When the surface reaction CH3CH2CH2CH2_ads → CH3CH2CH2CH_ads + H_ads on single-crystal Ru(10-11) is calculated with optB88-vdW//rev-vdW-DF2 (remark: the same calculation in rev-vdW-DF2 missed its lab check), the activation barrier from the adsorbed reactant is 0.34 eV.
We ran optB88-vdW//rev-vdW-DF2 on Mo(NO)_ads → Mo_ads + NO_ads on molybdenum (111) (remark: the same calculation in rev-vdW-DF2 missed its lab check; only an estimate, as no saddle converged) and found that its activation barrier from the adsorbed reactant is 0.26 eV.